Simulation summary

With r2SCAN, we obtain for BaSr3Ca2Mo2O12 (space group R3m) a NLO coefficient d_powder of 1.00 pm/V, a maximum SHG coefficient d for parallel pump and harmonic polarizations of 2.34 pm/V and a Miller δ of 0.027 pm/V.